DFT results

## MgP4 (P41212)
hybrid DFT (HSE06) results
calculated bandgap: 2.12 eV

## rhombohedral Cu3IrH6 (R-3m)
DFT (r2SCAN) results
cell volume per atom: 10.0 Å³ per atom

## orthorhombic TiSrNF3 (Cmc2_1)
r2SCAN+rVV10 results
magnetization M: 0.00 μ_B/atom

## Mg2ZnN2 (I4/mmm)
DFT (r2SCAN) results
crystallographic density Dx: 2.97 g/cm^3
E_coh: 3.57 eV/atom

## orthorhombic IrRhRbF6 (Pmmm)
DFT (r2SCAN) results
calculated bandgap: 0.49 eV

## VRh2Pd2 (Cmcm)
DFT (r2SCAN) results
ΔHf: -0.27 eV/atom

## orthorhombic V4MnO5 (Immm)
r2SCAN+U results
magnetization M: 0.00 μ_B/atom

## Ba2Sc2O5 (Ima2)
DFT (r2SCAN) results
magnetization M: 0.00 μ_B/atom